DFT results

Ba2AgCuSe2F2 (P-4m2) by GW (G₀W₀@r²SCAN) -> Z_VBM 0.74, quasiparticle residue at the bottom of the conduction band 0.81
Sr2TaO3N (Cmcm) by DFT-HSE06 -> calculated smallest valence-to-conduction band separation at the same k-point 2.00 eV, calculated E_gap with SO coupling 2.00 eV, calculated spin-orbit-corrected direct band-gap energy 2.00 eV
C13H9FO3 (P-1) by r²SCAN+rVV10 -> mean C Bader volume 10.1 Å³, mean H Bader volume 5.6 Å³, mean O Bader volume 16.4 Å³, mean F Bader volume 16.5 Å³
aluminum (P4132) by DFT-r2SCAN -> Al 3p PDOS at EF (states/eV/Al atom) 0.25